Si_N-doped cubic BN (F-43m) at 1.56% N-site occupancy (1.3×10^21 cm^-3), periodic array of neutral dopants, at the undoped r2SCAN lattice, site symmetry 3m, no spin-orbit coupling by HSE06 on r²SCAN geometries (remark: not checked against measurements; another form is close in energy, and other methods may prefer it) => calculated mean energy of the second-lowest minority-spin Si p level in the gap (above the valence band edge) 3.42 eV, calculated bottom of the second-lowest minority-spin Si p level in the gap (above the valence band edge) 3.15 eV, calculated top of the second-lowest minority-spin Si p level in the gap (above the valence band edge) 3.64 eV, filling of the second-lowest minority-spin Si p level in the gap 0.0 %, share on Si of the second-lowest minority-spin Si p level in the gap 28 %